Simulation summary

formula  symmetry  case  theory  remark  result
hexagonal YMn₃Nb₃Ge₆  P6mm, no. 183  +0.8% biaxial strain in the (0001) plane  optB86b-vdW  -  magnetic moment per atom 0.45 μB/atom
Ga3AlAs4  Cm  +4.5% uniaxial strain along [001], other dimensions held  DFT (PBEsol)  doubtful: the gap is so narrow that the bands may be inverted  hole effective mass m_h* harmonically averaged over directions 0.093 m0
trigonal HgZrNSb  P3m1, no. 156  on the lattice of HgTiNSb  PBEsol+SOC  -  average v_F 2.705 10⁵ m/s
cubic GeTe  F4̄3m, no. 216  -  r2SCAN meta-GGA  -  DOS within ~0.2 eV of E_F 0.132 states/eV per atom
hcp Ru  P6₃/mmc, no. 194  -  r2SCAN meta-GGA  -  wavenumber of the lowest-lying optical phonon at the Brillouin zone centre (negative if imaginary) 192.2 cm-1
CuPt-ordered InGaSb2  R3m  -  MACE-MPA-0 (machine-learned potential)  -  formation enthalpy -0.13 eV atom⁻¹
Sr2ZrVO6  P4/mmm  +4.5% biaxial strain in the (001) plane, other dimensions held  DFT (PBEsol)  -  DOS at E_F 0.296 states/eV per atom; spin polarization near the Fermi level 100 %; max. atomic spin moment m_s 0.964 Bohr magnetons
orthorhombic MnCoPtNi  Pmmm, no. 47  +3% biaxial strain in the (001) plane  DFT-LDA  -  DOS within ~0.2 eV of E_F 1.228 states/eV per atom; average v_F 2.512 10⁵ m/s; spin polarization near the Fermi level 28.85 %; max. atomic spin moment m_s 2.670 Bohr magnetons
orthorhombic Cd₂MnS₃  Imm2, no. 44  +0.75% uniaxial strain along [010]  DFT (PBEsol)  -  magnetic moment per atom 0.83 μB/atom
AuAg2In  P3m1  +2.4% biaxial strain in the (11-20) plane  r2SCAN+D3(BJ)  doubtful  average v_F 10.37 10⁵ m/s
Pb2TaTiO6  Fm-3m  -  DFT (PBE)  -  DOS at E_F 0.278 states/eV per atom
tetragonal CdZn₄Se₅  I4̄m2, no. 119  -3% biaxial strain in the (100) plane  PBE+D3  -  volume per atom 23.2 Å³ per atom
orthorhombic VSiCSn  Pmm2, no. 25  -  DFT (PBE)  not the ground state  magnetic moment per atom 0.44 μB/atom
Ga4As3P  P-43m  -  MACE-MPA-0 (machine-learned potential)  -  volume per atom 22.9 Å³ per atom
HfMoN2  P-3m1  -  PET-OMat-S (machine-learned potential)  -  c44 191.7 GPa; VRH Poisson's ratio 0.262; aggregate compressional wave velocity V_P 6.500 km/s; v_t (polycrystal) 3.693 km/s; Θ_D (elastic) 549.0 K
ZrPI  -  nanosheet  HSE06@PBE  -  calculated energy gap 2.49 eV